Computed values

PBEsol run on tin silicide (SnSi7) (P-4m2, #115), same cell size and shape as GeSi7 finished: elastic constant C44 = 63.27 GPa, Poisson's ratio (Hill average) = 0.296, longitudinal speed of sound in a polycrystal = 7.393 km/s, transverse speed of sound in a polycrystal = 3.982 km/s, elastic Debye temperature = 484.7 K
PBEsol run on Al1 As2 Ga2 Sb1 (P3m1, #156) finished: elastic constant C44 = 28.31 GPa, Poisson's ratio (Hill average) = 0.262, Vickers hardness (empirical estimate) = 5.289 GPa, longitudinal speed of sound in a polycrystal = 4.709 km/s, transverse speed of sound in a polycrystal = 2.675 km/s, elastic Debye temperature = 303.8 K
r2SCAN run on Ca1 O8 Se2 Tl2 (R-3m, #166) (remark: doubtful: the cell is unstable against strain in DFT) finished: elastic constant C44 = 9.99 GPa, Poisson's ratio (Hill average) = 0.398, longitudinal speed of sound in a polycrystal = 2.751 km/s, transverse speed of sound in a polycrystal = 1.132 km/s, elastic Debye temperature = 151.9 K
MACE-MPA-0 (machine-learned potential) run on Au2In2SnSb (R3m) finished: elastic constant C44 = 14.95 GPa, Poisson's ratio (Hill average) = 0.410, longitudinal speed of sound in a polycrystal = 2.843 km/s, transverse speed of sound in a polycrystal = 1.112 km/s, elastic Debye temperature = 126.7 K